r²SCAN gives Zr$_{2}$PtPd$_{3}$Si$_{4}$ (space group P$\bar{4}$m2, no. 115) a stiffness matrix element C33 of 237.4 GPa, a stiffness matrix element C44 of 51.28 GPa, a Voigt-Reuss-Hill Poisson ratio ν$_{VRH}$ of 0.359, a longitudinal sound speed in the polycrystalline material of 5.349 km s⁻¹, a speed of sound (shear waves, polycrystal) of 2.509 km s⁻¹ and a Debye temperature derived from elastic moduli of 333.6 K.

GGA-PBEsol predicts that HfTiO$_{4}$ (space group P$\bar{4}$2$_{1}$m, no. 113) ((001) plane strained biaxially by +1%) (remark: without LO-TO splitting) has a highest phonon wavenumber at q = 0 (without LO–TO splitting) of 782 cm⁻¹.

GGA-PBEsol predicts that ZrFeCoGa (space group F$\bar{4}$3m, no. 216) has an E$_{f}$ of -0.4 eV per atom.

LDA gives AsH$_{4}$Br (space group P4/nmm, no. 129) a m$_{e}$* of 0.56 m_0.

PET-OMat-S (machine-learned potential) gives CdMn$_{2}$O$_{4}$ (space group Imma, no. 74) an atomic volume of 13 Å^3/atom.

SevenNet-l3i5 (machine-learned potential) predicts that Hf5In2Sn (space group I4/mmm) has an E$_{f}$ of -0.2 eV per atom.

HSE gives BaCa3Ge4O12 (space group Pm) a computed direct band gap of 3.041 eV.

HSE gives TiGa$_{2}$F$_{8}$ (space group C2/m, no. 12) an atomic volume of 14 Å^3/atom.

mBEEF predicts that Y$_{2}$Pt$_{4}$ZnGa$_{3}$ (space group P$\bar{4}$m2, no. 115) (-3.6% uniaxial strain parallel to [110]) has a density of states N(E) averaged over approximately E$_{F}$ ± 0.2 eV of 0.392 states/eV per atom, an E$_{strained}$ − E$_{unstrained}$ of 10.39 meV per atom and a uniaxial normal stress (compression negative) of -4.849 GPa.

GGA-PBEsol gives Sr$_{3}$In$_{2}$Cu$_{2}$O$_{5}$Se$_{2}$ (space group I4/mmm, no. 139) an atomic volume of 16 Å^3/atom.

GGA-PBEsol predicts that YCoZn$_{4}$ (space group F$\bar{4}$3m, no. 216) has an atomic volume of 15 Å^3/atom.

HSE gives Zn5CdSiO8 (space group Immm) an optical absorption threshold at 10 per micron of 4.691 eV, a reflectance (589 nm) of 10.53 %, a n(589 nm) of 1.961, an optical extinction coefficient at a wavelength of 589 nm of 0.000, a n(193 nm) of 2.259 and an optical extinction coefficient at a wavelength of 193 nm of 0.565.